bare W(110), reaction [C2H6N]* + HfCl4 → Cl* + [C2H6N]HfCl3 at a full inhibitor layer of bis(dimethylamino)dimethylsilane (bound by SiMe2(NMe2)2 → SiC4H12N* + C2H6N*; 1.3 per nm²), 1.48 nm² cell, gas at 10 Pa | transition-state theory on optB88-vdW//r2SCAN+rVV10 (remark: not checked against measurements; with estimated vibrations) | log₁₀ of the net reaction rate per surface site (s⁻¹) at 150 °C, side reactions ignored: -3.2 | log₁₀ of the net reaction rate per surface site (s⁻¹) at 250 °C, side reactions ignored: -2.8 | log₁₀ of the net reaction rate per surface site (s⁻¹) at 350 °C, side reactions ignored: -2.4
amorphous SiO2 with 4.1×10¹⁴ OH/cm², reaction O-[C4H12NSi]* + Hf(OtBu)4 → O-Hf(OtBu)3* + [C4H12NSi]OtBu (Hf(OtBu)4 = tetrakis(tert-butoxo)hafnium) at a full inhibitor layer of bis(dimethylamino)dimethylsilane (bound by SiMe2(NMe2)2 + H* → SiC4H12N* + C2H7N; 2.1 per nm²), less one molecule per cell,, in-plane cell area 1.45 nm², pressure of the gas 10 Pa | transition-state theory on optB88-vdW//r2SCAN+rVV10 (remark: not checked against measurements; crowded by its periodic images; from a constrained structure, not a true saddle; one patch of a glass that a learned potential made; the reference layer relaxed to a lower form; the slab has a lower form; with estimated vibrations) | log₁₀ of the net reaction rate per surface site (s⁻¹) at 150 °C, side reactions ignored: -11.9 | log₁₀ of the net reaction rate per surface site (s⁻¹) at 250 °C, side reactions ignored: -10.3 | log₁₀ of the net reaction rate per surface site (s⁻¹) at 350 °C, side reactions ignored: -9.5
amorphous HfO2 with 6.7×10¹⁴ OH/cm², reaction Hf(NMe2)4 → HfC8H24N4(H)* (in which the surface's O-H bond parts, with what it took from the surface in brackets; Hf(NMe2)4 = tetrakis(dimethylamido)hafnium) at a full inhibitor layer of 2,2,6,6-tetramethyl-3,5-heptanedione (enol) (bound by Hthd + OH* → C11H19O2* + H2O; 1.7 per nm²), in-plane cell area 1.19 nm², pressure of the gas 10 Pa | transition-state theory on HSE06-D3(BJ)//r2SCAN+rVV10 (remark: not checked against measurements; one patch of a glass that a learned potential made; the product can fall back, so it assumes a further step that takes 1 s; with estimated vibrations) | log₁₀ of the net reaction rate per surface site (s⁻¹) at 150 °C, side reactions ignored: -18.0 | log₁₀ of the net reaction rate per surface site (s⁻¹) at 250 °C, side reactions ignored: -17.5 | log₁₀ of the net reaction rate per surface site (s⁻¹) at 350 °C, side reactions ignored: -18.1
clean Cu(111), reaction [C2H3O2]* + HfCp(NMe2)3 → NMe2* + [C2H3O2]Hf(C5H5)(NMe2)2* (HfCp(NMe2)3 = (cyclopentadienyl)tris(dimethylamido)hafnium) at a full inhibitor layer of acetic acid (bound by AcOH → C2H3O2* + ½ H2; 6.7 per nm²), in-plane cell area 1.48 nm², pressure of the gas 10 Pa | transition-state theory on r2SCAN+rVV10 (remark: not checked against measurements; a surface atom is drawn up, over an unknown barrier; from a constrained structure, not a true saddle; the final products' energy is unknown; with estimated vibrations) | log₁₀ of the net reaction rate per surface site (s⁻¹) at 150 °C, side reactions ignored: -28.0 | log₁₀ of the net reaction rate per surface site (s⁻¹) at 250 °C, side reactions ignored: -23.1 | log₁₀ of the net reaction rate per surface site (s⁻¹) at 350 °C, side reactions ignored: -19.8
clean Ru(0001), reaction SiMe2(nBu)(NMe2) → SiMe2(nBu)* + NMe2* (SiMe2(nBu)(NMe2) = butyl(dimethylamino)dimethylsilane), in-plane cell area 1.01 nm², pressure of the gas 10 Pa | transition-state theory on optB88-vdW//r2SCAN+rVV10 (remark: r2SCAN+rVV10 missed its lab check on sticking probabilities; a lower path may exist; crowded by its periodic images; the product can fall back, so it assumes a further step that takes 1 s; with estimated vibrations) | log₁₀ of the net reaction rate per surface site (s⁻¹) at 150 °C, side reactions ignored: -1.1 | log₁₀ of the net reaction rate per surface site (s⁻¹) at 250 °C, side reactions ignored: 0.1 | log₁₀ of the net reaction rate per surface site (s⁻¹) at 350 °C, side reactions ignored: -0.7 | log₁₀ of the net reaction rate per surface site (s⁻¹) at 450 °C, side reactions ignored: -2.6
amorphous Si3N4 with 4.3 NH2 and 4.3 NH per nm², reaction [C4H11N]* + MoCl5 → [C4H11N]·MoCl5 at a full inhibitor layer of butylamine (bound by BuNH2 → C4H11N*; 1.7 per nm²), 1.16 nm² cell, gas at 10 Pa | transition-state theory on r2SCAN+rVV10 (remark: not checked against measurements; an unconfirmed saddle; its edge-sharing tetrahedra may be unusually reactive; one patch of a glass that a learned potential made; the slab has a lower form; with estimated vibrations) | log₁₀ of the net reaction rate per surface site (s⁻¹) at 250 °C, side reactions ignored: -1.7 | log₁₀ of the net reaction rate per surface site (s⁻¹) at 400 °C, side reactions ignored: 1.6 | log₁₀ of the net reaction rate per surface site (s⁻¹) at 550 °C, side reactions ignored: 3.2
bare TiN(100) surface, reaction C4H9S* + H2 → BuSH + H* at a full inhibitor layer of butanethiol (bound by BuSH → C4H9S* + ½ H2; 5.6 per nm²), in-plane cell area 1.78 nm², pressure of the gas 10 Pa | transition-state theory on optB88-vdW//r2SCAN+rVV10 (remark: r2SCAN+rVV10 missed its lab check on layers' densities and losses; a higher saddle may lie on the way; an unconfirmed saddle; the loss may only thin the layer; with estimated vibrations) | log₁₀ of the net reaction rate per surface site (s⁻¹) at 150 °C, side reactions ignored: -9.8 | log₁₀ of the net reaction rate per surface site (s⁻¹) at 250 °C, side reactions ignored: -6.2 | log₁₀ of the net reaction rate per surface site (s⁻¹) at 350 °C, side reactions ignored: -3.8 | log₁₀ of the net reaction rate per surface site (s⁻¹) at 450 °C, side reactions ignored: -2.2
clean Mo(110), reaction SiH3(NiPr2) → SiH2(NiPr2)* + H* (SiH3(NiPr2) = (diisopropylamino)silane), in-plane cell area 1.12 nm², pressure of the gas 10 Pa | transition-state theory on rev-vdW-DF2//r2SCAN+rVV10 (remark: this method missed its lab check on sticking probabilities; an upper limit; no saddle was found) | log₁₀ of the net reaction rate per surface site (s⁻¹) at 150 °C, side reactions ignored: 4.3 | log₁₀ of the net reaction rate per surface site (s⁻¹) at 250 °C, side reactions ignored: 4.3 | log₁₀ of the net reaction rate per surface site (s⁻¹) at 350 °C, side reactions ignored: 4.3 | log₁₀ of the net reaction rate per surface site (s⁻¹) at 450 °C, side reactions ignored: 4.2